DFT results

Crystal  Case  Method  Remark  ¹⁷O quadrupole coupling constant (C_Q) [MHz]
a-InGaZnO4  O atom (bonded to 4 In; 2.68 Å from the defect) at interstitial H (charge -1; as H on metal; nearest metals Zn at 1.7 Å, In at 1.8 Å, Zn at 2.8 Å, In at 2.8 Å and Ga at 2.9 Å)  HSE06 on r2SCAN geometries  such values missed their lab check; a learned potential made the glass; usually not the lowest form at this charge  3.07